1. OH-terminated α-cristobalite SiO2(101) with 4.9 single Si-OH groups per nm², band of the Si-O stretch of O bonded to Hf and Si (mixed with the Hf-O stretch of O bonded to Hf and Si; one mode per cell) at the reacting site before the step O-HfCl3* + H2Se → O-HfCl2(SeH)* + HCl (earlier: HfCl4 binds at O-H and loses Cl as HCl), in-plane cell area of 1.6 nm²: PBEsol (remark: such values missed their lab check in r2SCAN+rVV10) harmonic wavenumber 1008 cm-1
2. β-Si3N4(0001) with 6.0 NH2/nm² and 6.0 NH/nm², band of the antisymmetric N-H stretch of weakly hydrogen-bonded NH2 bonded to Si (5 modes per cell) at the reacting site before the step Ru(dmbd)(CO)3 → Ru(dmbd)(CO)2* + CO (dmbd = 2,3-dimethylbutadiene), in-plane cell area of 1.5 nm²: PBEsol (remark: such values missed their lab check in r2SCAN+rVV10) harmonic wavenumber (intensity-weighted mean) 3509 cm-1